DFT results

Task: estimate the r2SCAN+rVV10 result for hcp thulium (remark: 4f moments left out).
Answer: spin moment per Tm atom 0.33 μ_B
When it is measured, the ordered moment is 7 μB (hexagonal, for Tm, neutron diffraction).